Calculated properties

Hf1 S4 Sn1 in P2/m, under biaxial strain of +3% in the (100) plane / optB88-vdW / energy relative to the unstrained cell: 16.51 meV/atom / mean in-plane stress, positive in tension: 3.623 GPa